formula & symmetry & functional & absorption of a small sphere in water (400 to 700 nm) [μm²/μm³] & absorption of a small sphere in water (700 to 1350 nm) [μm²/μm³] \\
\hline
Ca$_2$Pd$_2$Sn & Fdd2, No. 43 & DFT (r2SCAN) & 26 & 4.7 \\
Y$_2$Ir$_3$AuGe$_4$ & P$\bar{4}$m2, No. 115 & DFT (r2SCAN) & 22 & 5.8 \\
ZrPd$_6$Pt$_5$ & Immm, No. 71 & DFT (r2SCAN) & 14 & 3.1 \\
Co$_2$Se$_3$S & C2/m, No. 12 & r2SCAN+rVV10 & 17 & 6.9 \\
MgRu$_2$Si$_2$ & P4/mbm, No. 127 & DFT (r2SCAN) & 19 & 7.5 \\
CaCu$_9$Ge$_4$ & I4/mcm, No. 140 & DFT (r2SCAN) & 15 & 3.3 \\
SrLa$_2$Si$_6$ & P6/mmm, No. 191 & DFT (r2SCAN) & 21 & 4.6 \\
YMgInGa & Pmmm & DFT (r2SCAN) & 14 & 4.1 \\
Ca$_2$ScPd$_4$Sn$_3$ & P$\bar{4}$m2, No. 115 & DFT (r2SCAN) & 26 & 7.5 \\
Sr2IrAuC & P4/mmm & DFT (r2SCAN) & 26 & 5.9 \\
Hf$_3$Ti$_2$Sn$_3$ & P6$_3$/mcm, No. 193 & DFT (r2SCAN) & 14 & 4.4 \\
CrCo$_2$Zn & P4/mmm, No. 123 & DFT (r2SCAN) & 10 & 4.2 \\
Ba$_2$Mg$_3$Pd$_2$ & C2/m, No. 12 & DFT (r2SCAN) & 29 & 5.9 \\
ScPtCu & Cmcm, No. 63 & DFT (r2SCAN) & 14 & 6.9 \\
TiWC & P2$_1$/c, No. 14 & DFT (r2SCAN) & 11 & 4.7 \\
Ti$_3$Al & I4/mmm, No. 139 & DFT (r2SCAN) & 14 & 4.3 \\